Calculated properties

We ran HSE06 on a Se dopant on an O site (SeO) in monoclinic hafnium dioxide (P21/c, #14) (charge +3, spin 1/2, on the O site with 3 Hf at a mean 2.08 Å, about C1 symmetry, nucleus: O with 4 Hf at 2.15 to 2.32 Å, 2.94 Å from the atom with the most spin) (remark: this charge is never the stable one) and found that its l = 1 component of the spin population in the atom's PAW sphere is 0.011 electrons.
We ran HSE06 on a defect pair of a Ti dopant on an Al site and a S dopant on a N site (TiAl–SN) in wurtzite aluminium nitride (P63mc, #186) (charge 0, spin 1, about C3v symmetry, nucleus: N with 4 Al at 1.93 to 1.94 Å and 1 Ti at 2.42 Å, 2.42 Å from the atom with the most spin) and found that its l = 1 component of the spin population in the atom's PAW sphere is 0.006 electrons.